First-principles data

Formula, Symmetry, System, experimental value, Functional, Remark, Calculated electronic band gap [eV]
tetragonal Pb2TiSnO6, P4/mmm, -, -, DFT-HSE06, -, 3.06
monoclinic calcium bromide chloride, P2/m, +2.4% (001) biaxial strain, -, DFT-PBEsol, -, 4.71
monoclinic diarsenic triselenide, C2/m, uniaxial [001] strain of +1%, "unstrained As2Se3 (amorphous): optical gap = 1.76 eV (300 K, liquid quenched)", PBE+D3(BJ), "doubtful: the k-points may have missed a band edge, or a crossing of bands", 0.50
rhombohedral YInGa2O6, R3, -, -, HSE06@PBE, -, 3.67
Ni2Ge, P63/mmc, at 20 GPa, -, revTPSS, -, 0.00
hexagonal NbTiS4, P-6m2, "+2.25% shear, axes [11-20] and [1-100]", -, PBE+D3(BJ), -, 0.00
orthorhombic LiMnRhO4, Imma, -, -, DFT-PBEsol, -, 0.32
monoclinic Ti4Mo4C5, Cm, +2% (010) biaxial strain, -, DFT (LDA), -, 0.00
V2SeTe3, P-3m1, on the lattice of W2SeTe3, -, PBE+D3(BJ), -, 0.00
rock-salt caesium chloride, Fm-3m, "under biaxial strain of +2% in the (001) plane, other dimensions fixed", unstrained CsCl (Pm-3m): band gap = 8.3 eV, HSE06@PBE, -, 6.14
Ga2AlSb3, P3m1, -, -, PBEsol+D3, -, 0.36
Cs2PdC2, P-3m1, -, -, DFT-HSE06, -, 2.49
Ge15C, Amm2, -, -, SCAN, -, 0.00
B1 indium mononitride, -, at the lattice parameters of ScN, "unstrained InN (phase not stated): band gap = 0.7 eV (approximate, revised value)", DFT-HSE06, -, 1.76
trigonal AlYO3, P3m1, under an applied pressure of 2 GPa, -, HSE06@PBE, -, 4.77
trigonal Cd2HgSe3, P3m1, -, -, PBE+D3(BJ), -, 0.00
In2GaSe3, -, "ultrathin sheet, uniaxially strained by +0.5% along a shortest lattice vector", -, HSE06@PBE, -, 2.37
monoclinic SnSi3C2Ge2, Pm, -, -, DFT (LDA), -, 0.00
tetragonal CoNi2Si6, I4/mmm, -, -, LAK, -, 0.00
Mg5Au, R32, -, -, DFT (LDA), -, 0.00
orthorhombic lead(II) zirconate, Pnma, uniaxial [010] strain of +3%, -, HSE06@PBE, -, 3.68
trigonal Cd2ZnTe3, P3m1, -1.2% (0001) biaxial strain, -, HSE06@PBE, -, 1.28
tetragonal Ag2PbSnSe4, I-4, "+2.25% shear, axes [110] and [001]", -, HSE06@PBE, -, 1.12
rhombohedral Mn3CoSi4, R3, -, -, DFT-PBE, -, 0.00